Simulation summary

| Crystal | Symmetry | System | Theory | Result |
|---|---|---|---|---|
| Ca2AgMg | No. 11 | - | PET-MAD-S 1.6 (machine-learned potential) | atomic volume 29 Å³ per atom |
| TiCrMo2C2N2 | P3m1 | 1 + 1 superlattice | r2SCAN-L | DOS within ~0.4 eV of EF 0.375 states/eV per atom; spin polarization around the Fermi energy -7.21 %; largest local spin magnetic moment μ_spin 0.515 μ_B |